Calculated properties

Within DFT (r2SCAN), a dilute Se solute in D03 Ta3W (Fm-3m) (remark: it replaces Ta) is found to have a solution energy E<sub>sol</sub> at solute saturation of 1.82 eV, a solute misfit volume of -1.4 Å³ per solute atom and a maximum binding energy between the solute and a neighbouring vacancy of 0.66 eV.

Within r2SCAN with HSE06 band edges, O vacancy in Sr2MgWO6 (I4/m) (site 8h at 0.22 0.29 0, in the growth that favours it most) (remark: further charges may be stable) is found to have a formation energy with the Fermi level at midgap of -0.64 eV.

Within DFT (r2SCAN), the AuEr(111) surface (Pm-3m) (top layer Er, then Au) is found to have a workfunction of 2.63 eV.

The aluminum self-interstitial (Al<sub>i</sub>) in YAM (yttrium aluminum monoclinic) was studied in r2SCAN with HSE06 band edges (remark: further charges may be stable), where its emission bandwidth at 300 K for hole capture by a center of charge 0 equals 0.71 eV.

The (100) surface of GeAsSe (C2/m) (ending in Se over As, from the bulk band edges) was studied in hybrid DFT (HSE06), where its CBM depth below vacuum equals 4.13 eV.

Within r2SCAN+rVV10 with HSE06 band edges, a copper antisite on the antimony site (CuSb) in chalcostibite copper antimony disulphide (Pnma) (in the growth that favours it most) (remark: further charges may be stable) is found to have an E<sub>f</sub>(q = -1, E<sub>F</sub> = E<sub>VBM</sub>) of 1.94 eV, an E<sub>f</sub>(q = -2, E<sub>F</sub> = E<sub>VBM</sub>) of 2.14 eV and an E<sub>f</sub>(q = -4, E<sub>F</sub> = E<sub>VBM</sub>) of 4.59 eV.

Within DFT (r2SCAN), a dilute Pd solute in VTiN<sub>2</sub> (P4/mmm) (remark: it replaces V) is found to have a solution energy E<sub>sol</sub> at solute saturation of 3.41 eV, a solute misfit volume of 3.7 Å³ per solute atom and a μ<sub>solute</sub> of 0.2 μ_B.

Within r2SCAN with HSE06 band edges, a vacancy on the zinc sublattice (VZn) in double perovskite PtZnLa<sub>2</sub>O<sub>6</sub> (in the growth that favours it most) (remark: further charges may be stable) is found to have an E<sub>f</sub>(q = -1, E<sub>F</sub> = E<sub>VBM</sub>) of 3.02 eV and an E<sub>f</sub>(q = -2, E<sub>F</sub> = E<sub>VBM</sub>) of 3.60 eV.

A random alloy of Cu2Zn0.917Mg0.083SiSe4 (Pmn21) was studied in DFT (r2SCAN), where its ΔH<sub>f</sub> equals -0.50 eV per atom.

the ordered CaTe<sub>0.2</sub>Se<sub>0.8</sub>(110) surface (I4/m) (top layer CaTe, then CaSe, from the bulk band edges) was studied in hybrid DFT (HSE06), where its ionization potential (IP) equals 5.62 eV.

Within DFT (r2SCAN), the C15 Ru<sub>2</sub>Np(100) surface (top layer half a layer of Np, then 2 Ru) is found to have a magnetic moment within the atomic spheres of the uppermost Np atoms of 2.07 μ_B and a magnetic moment within the atomic spheres of the uppermost Ru atoms of 0.51 μ_B.

Within DFT (r2SCAN), a random alloy of Nb<sub>0.75</sub>Cr<sub>0.25</sub>B<sub>2</sub> (P6/mmm) is found to have a ΔH<sub>f</sub> of -0.65 eV per atom.

Within r2SCAN+rVV10 with HSE06 band edges, Al vacancy in GaAl3Sb4 (P-43m) (in the growth that favours it most) is found to have an E<sub>f</sub>(q = +1, E<sub>F</sub> = E<sub>VBM</sub>) of 2.55 eV, an E<sub>f</sub>(q = 0, E<sub>F</sub> = E<sub>VBM</sub>) of 2.75 eV, an E<sub>f</sub>(q = -1, E<sub>F</sub> = E<sub>VBM</sub>) of 3.04 eV, an E<sub>f</sub>(q = -2, E<sub>F</sub> = E<sub>VBM</sub>) of 3.60 eV and an E<sub>f</sub>(q = -3, E<sub>F</sub> = E<sub>VBM</sub>) of 4.42 eV.

The (110) surface of NiRe2O8 (C2/m) (ending in half a plane of O over half a plane of O and Re) was studied in r2SCAN+U+rVV10, where its outward relaxation of surface O atoms relative to the slab center equals 0.12 Å.

GdBrF2 (R-3m) was studied in r2SCAN+rVV10, where its E<sub>exf</sub> equals 13.2 meV/Å², its exfoliation energy per atom equals 23 meV atom⁻¹, its single-layer ionisation potential equals 8.03 eV and its monolayer electron affinity χ equals 4.40 eV.

The (10-14) surface of PbSnTe2 (R3m) (ending in Te over Sn, from the bulk band edges) was studied in hybrid DFT (HSE06), where its ionization potential (IP) equals 5.01 eV.